DFT results

La₂Ni₂SnSiAs₂ (space group P4mm), (001) in-plane biaxial strain of +1%, no out-of-plane cell relaxation by LDA => electronic DOS in a window of about ±0.2 eV centered on the Fermi energy 0.624 states/eV per atom
Pd6Se (space group R-3m) by LDA => electronic DOS in a window of about ±0.2 eV centered on the Fermi energy 0.808 states/eV per atom
LaAs2O4I (space group P4/mmm) by r²SCAN => electronic DOS in a window of about ±0.2 eV centered on the Fermi energy 0.061 states/eV per atom
Y₂Al₃Si₂ (space group C2/m), (100) in-plane biaxial strain of -3.6%, no out-of-plane cell relaxation by PBEsol => electronic DOS in a window of about ±0.2 eV centered on the Fermi energy 0.292 states/eV per atom, energy difference ΔE with respect to the unstrained lattice 39.23 meV/atom, ⟨σ_∥⟩ (tension positive) -10.14 GPa
Ru₃CoNiAl₅ (space group P4mm), under an applied pressure of 8 GPa by HSE06 => electronic DOS in a window of about ±0.2 eV centered on the Fermi energy 0.306 states/eV per atom
Mg₃Cu₄Sn (space group I4/mmm) by HSE06 => electronic DOS in a window of about ±0.2 eV centered on the Fermi energy 0.206 states/eV per atom
Ti₃Mo₅ (space group P4/mmm) by LDA => electronic DOS in a window of about ±0.2 eV centered on the Fermi energy 1.072 states/eV per atom
Mn₄Pt₂ZnCu (space group C222) by PBEsol => electronic DOS in a window of about ±0.2 eV centered on the Fermi energy 0.580 states/eV per atom, spin polarisation near the Fermi level -36.07 %, max. atomic spin moment m_s 3.258 Bohr magnetons
Sn₃Zn₂Te₅ (space group R-3m) by r²SCAN+rVV10 => electronic DOS in a window of about ±0.2 eV centered on the Fermi energy 0.144 states/eV per atom
Nb₂NiBi (space group P2₁/m), (010) in-plane biaxial strain of +1%, no out-of-plane cell relaxation by AM05 => electronic DOS in a window of about ±0.2 eV centered on the Fermi energy 0.866 states/eV per atom
B19 MoRh by WC => electronic DOS in a window of about ±0.2 eV centered on the Fermi energy 0.796 states/eV per atom, average v_F 5.037 10⁵ m/s
NbAu₇ (space group Fm-3m) by PBEsol (remark: doubtful: a missing or small moment may come from starting with too little spin, or none) => electronic DOS in a window of about ±0.2 eV centered on the Fermi energy 1.133 states/eV per atom